DFT results

crystal  system  functional  remark  Ru 3d5/2 binding energy shift relative to the substrate peak [eV]
clean RuAl(110)  surface Ru atom (bonded to H, 6 Al and 4 Ru, and to As of the adsorbate; 0.1 Å above the adsorbate-free surface's top heavy atom; one of 2 alike) beside reacted AsH3 (split into AsH (on Al and Ru) and 2 × H (on Ru)), 1.00 nm⁻² coverage  PBEsol ΔSCF on r2SCAN+rVV10 geometries  its lab check passed, but had no case like this; other products may be lower  0.31